[r²SCAN] Zn2SnO4 (P4122), Ru on Sn's site (remark: the spin is unsure): m_loc(Ru), q = 0, PAW-sphere projection = 1.58 μB, m_loc(Ru), q = -1, PAW-sphere projection = 0.87 μB
[r²SCAN] rhombohedral barium metatitanate, ruthenium dopant on a barium site (remark: the spin is unsure): m_loc(Ru), q = +2, PAW-sphere projection = 1.53 μB, m_loc(Ru), q = +1, PAW-sphere projection = 0.88 μB, m_loc(Ru), q = -1, PAW-sphere projection = 1.04 μB